Within optB88-vdW//r2SCAN+rVV10, the reaction O-H* + SiH2Cl2 → O-SiH2Cl* + HCl on amorphous Al2O3 with 7.2 OH per nm² (1.11 nm² cell) (remark: r2SCAN+rVV10 missed its lab check on barriers; a lower path may exist; an adduct forms first, over the path's highest saddle; one patch of a glass that a learned potential made; the saddle covers only part of the step; the slab has a lower form) is found to have a transition-state energy of an earlier step on adsorption (relative to the separated reactants) of -0.46 eV. The reaction MoCl5 → MoCl5* (between the inhibitors) at a full inhibitor layer of butanal (bound by butanal → C4H7O* + ½ H2; 6.1 per nm²), less one molecule per cell, on bare Co(0001) surface (1.47 nm² surface unit cell) was studied in r2SCAN+rVV10 (remark: not checked against measurements; the inhibitors move aside, over an unknown barrier; the reference layer relaxed to a lower form), where its ΔE_rxn (separated reactants → adsorbed products) equals -2.10 eV. Within transition-state theory on rev-vdW-DF2//r2SCAN+rVV10, bis(ethylcyclopentadienyl)ruthenium adsorbed on a full inhibitor layer of methanesulfonic acid (bound by MeSO3H → CH3SO3* + ½ H2; 5.6 per nm²), less one molecule per cell, on bare TiN(100) (1.78 nm² cell, gas at 10 Pa) (remark: not checked against measurements; with estimated vibrations) is found to have a common logarithm of the fraction of sites occupied by the intact molecule at equilibrium at 250 °C, disregarding reactions of -8.2. The reaction Ru(EtCp)2 → C14H17Ru* + H* (by C-H scission; Ru(EtCp)2 = bis(ethylcyclopentadienyl)ruthenium) at a full inhibitor layer of butyltrihydroxysilane (bound by Si(nBu)(OH)3 → SiC4H11O3* + ½ H2; 5.4 per nm²) on bare Cu(111) (1.48 nm² cell) was studied in optB88-vdW//r2SCAN+rVV10 (remark: not checked against measurements; a surface atom is drawn up, over an unknown barrier; from a constrained structure, not a true saddle; the reference layer relaxed to a lower form), where its transition-state energy referenced to the reactants at infinite separation equals 3.03 eV, its activation energy Ea referenced to the adsorbed state equals 3.73 eV and its ΔETS = ETS(with inhibitor) − ETS(without inhibitor), best site on each surface equals 2.85 eV. Within r2SCAN+rVV10, the reaction Mo(C6H6)* + H2 → MoH(C6H6)* + H* (with that H on an atom that held the fragment) on amorphous WO3 with 4.1 OH per nm² (a model of tungsten's native oxide), carrying the product of Mo(C6H6)2 → Mo(C6H6)* + C6H6 (1.46 nm² surface unit cell) (remark: not checked against measurements; a higher saddle may lie on the way; a lower path may exist; a spin crossing wasn't calculated; its electronic state is in doubt; one patch of a glass that a learned potential made; the precursor's own reaction is doubtful) is found to have an activation energy Ea referenced to the adsorbed state of 1.10 eV and a transition-state energy referenced to the reactants at infinite separation of 1.00 eV. Within r2SCAN+rVV10, the reaction Mo(cht)(CO)2* + H2 → MoH(cht)(CO)2* + H* (with that H on an atom that held the fragment) on amorphous MoO3 with 4.1 OH per nm² (a model of molybdenum's native oxide), carrying the product of Mo(cht)(CO)3 → Mo(cht)(CO)2* + CO (1.46 nm² surface unit cell) (remark: not checked against measurements; a higher saddle may lie on the way; a lower path may exist; a spin crossing wasn't calculated; one patch of a glass that a learned potential made; the precursor's own reaction is doubtful; the reference surface relaxed to a lower form; the surface rearranged as it relaxed) is found to have a transition-state energy referenced to the reactants at infinite separation of 1.64 eV. Within rev-vdW-DF2//r2SCAN+rVV10, tricarbonyl(2,3-dimethylbutadiene)ruthenium adsorbed on a-Si3N4 (F: 4.3 nm⁻², NH: 4.3 nm⁻²) (1.16 nm² surface unit cell) (remark: not checked against measurements; one patch of a glass that a learned potential made; the slab has a lower form) is found to have an adsorption energy for molecular (undissociated) adsorption, negative if favourable of -0.69 eV. H2 adsorbed on amorphous TiO2 with 4.1 OH·nm⁻² following the surface reaction O-H* + Mo(cht)(CO)3 → O-Mo(CO)3(cht·H)* (1.46 nm² surface unit cell) was studied in ωB97M-V//r2SCAN+rVV10 (remark: not checked against measurements; one patch of a glass that a learned potential made), where its adsorption energy for molecular (undissociated) adsorption, negative if favourable equals -0.14 eV. Tricarbonyl(2,3-dimethylbutadiene)ruthenium adsorbed on OH-terminated amorphous InGaZnO4 (6.9 OH nm⁻²) (cell footprint 1.16 nm², gas pressure set to 10 Pa) was studied in transition-state theory on r2SCAN+rVV10 (remark: not checked against measurements; one patch of a glass that a learned potential made; the slab has a lower form), where its common logarithm of the fraction of sites occupied by the intact molecule at equilibrium at 250 °C, disregarding reactions equals -6.0. Within optB88-vdW//r2SCAN+rVV10, the reaction [C6H6N]* + Ta(NMe2)5 → NMe2* + [C6H6N]Ta(NMe2)4* (Ta(NMe2)5 = pentakis(dimethylamido)tantalum) at a full inhibitor layer of aniline (bound by aniline → C6H6N* + ½ H2; 2.7 per nm²), less one molecule per cell, on bare W(110) surface (1.48 nm² surface unit cell) (remark: not checked against measurements) is found to have a ΔE_rxn (separated reactants → adsorbed products) of -0.89 eV. The reaction Ru(EtCp)2 → Ru(EtCp)* + EtCp* (Ru(EtCp)2 = bis(ethylcyclopentadienyl)ruthenium) on bare amorphous HfO2 substrate (1.19 nm² surface unit cell) was studied in rev-vdW-DF2//r2SCAN+rVV10 (remark: r2SCAN+rVV10 missed its lab check on barriers; a lower path may exist; crowded by its periodic images; one patch of a glass that a learned potential made), where its activation energy Ea referenced to the adsorbed state equals 2.44 eV. The reaction [C2H3O2]* + Ru(acac)2(CO)2 → [C2H3O2]Ru(acac)2(CO)* + CO (Ru(acac)2(CO)2 = bis(acetylacetonato)dicarbonylruthenium) at a full inhibitor layer of acetic acid (bound by AcOH → C2H3O2* + ½ H2; 7.6 per nm²) on bare Ru(0001) surface (1.57 nm² surface unit cell) was studied in r2SCAN+rVV10 (remark: not checked against measurements; a higher saddle may lie on the way; from a constrained structure, not a true saddle), where its transition-state energy referenced to the reactants at infinite separation equals 2.36 eV and its activation energy Ea referenced to the adsorbed state equals 2.90 eV. H2O adsorbed on a full inhibitor layer of octylphosphonic acid (bound by OctPO3H2 + OH* → PC8H18O3* + H2O; 4.1 per nm²) on OH-terminated amorphous SiO2 (4.1 OH nm⁻²) (1.45 nm² surface unit cell) was studied in transition-state theory on r2SCAN+rVV10 (remark: this method missed its lab check on layers' densities and losses; one patch of a glass that a learned potential made; the reference surface relaxed to a lower form; the slab has a lower form), where its Arrhenius activation energy Ea,des for desorption of the intact molecule, T = 250 °C equals 0.85 eV, its log10 of the attempt frequency for molecular desorption in s⁻¹ at 250 °C equals 17.5, its log10[k_des,mol (s⁻¹)] at 150 °C equals 7.3, its log10[k_des,mol (s⁻¹)] at 250 °C equals 9.3, its log10[k_des,mol (s⁻¹)] at 350 °C equals 10.6 and its log10[k_des,mol (s⁻¹)] at 450 °C equals 11.5. Within rev-vdW-DF2//r2SCAN+rVV10, (ethylcyclopentadienyl)(pyrrolyl)ruthenium adsorbed on clean c-TaN(100), distorted (1.54 nm² surface unit cell) (remark: not checked against measurements; a structure isn't fully relaxed; its electronic state is in doubt; the adsorbed molecule has a nearly broken bond; the ideal slab's distortion is peculiar to this cell) is found to have an adsorption energy for molecular (undissociated) adsorption, negative if favourable of -2.93 eV. Within transition-state theory on r2SCAN+rVV10, MoO2Cl2 adsorbed on a full inhibitor layer of 1-octanethiol (bound by OctSH → C8H17S* + ½ H2; 5.9 per nm²), less one molecule per cell, on bare Mo(110) surface (1.54 nm² surface unit cell) (remark: not checked against measurements; it binds more strongly between the inhibitors; the adsorbed precursor has a lower state, perhaps behind a barrier; the reference layer relaxed to a lower form; with estimated vibrations) is found to have an Arrhenius activation energy Ea,des for desorption of the intact molecule, T = 400 °C of 0.66 eV, a log10 of the attempt frequency for molecular desorption in s⁻¹ at 400 °C of 16.4, a log10[k_des,mol (s⁻¹)] at 250 °C of 10.0, a log10[k_des,mol (s⁻¹)] at 400 °C of 11.5 and a log10[k_des,mol (s⁻¹)] at 550 °C of 12.4. The reaction Mo(CO)2(NO)* + H2 → MoH(CO)2(NO)* + H* (with that H on an atom that held the fragment) on hydroxylated monoclinic ZrO2(-111), with 4.5 bridging OH per nm², carrying the product of O-H* + Mo(MeCp)(CO)2(NO) → O-Mo(CO)2(NO)* + MeCpH (1.33 nm² surface unit cell) was studied in ωB97M-V//r2SCAN+rVV10 (remark: not checked against measurements; the reference surface relaxed to a lower form), where its activation energy Ea referenced to the adsorbed state equals 0.41 eV, its transition-state energy referenced to the reactants at infinite separation equals 0.33 eV and its ΔE_rxn (separated reactants → adsorbed products) equals -1.20 eV.